DFT results

- AlCu (Cm): r²SCAN EPC constant λ 0.199, electron mean free path at room temperature 22.74 nm
- HfZrMg10 (C2/m): r²SCAN volume 22 Å^3/atom